[r2SCAN+rVV10] hexagonal C2 Cr1 Ti1 (space group P6_3/mmc, No. 194) (remark: the magnetic order is undecided): magnetic moment = 0.00 μB per atom
[optB86b-vdW] PbSb4Te7 (space group P-3m1): magnetic moment = 0.00 μB per atom